compound, space group, case, theory, calculated min. direct gap [eV], experimental value
rock-salt PbSe(110) surface, Fm-3m, 11.0 Å film, r2SCAN+rVV10, 0.338, "bulk PbSe (rocksalt, Fm-3m): smallest direct gap 0.29 eV (300 K)"
SnSi2Ge3, Imm2, -, PBE0@PBE, 1.857, -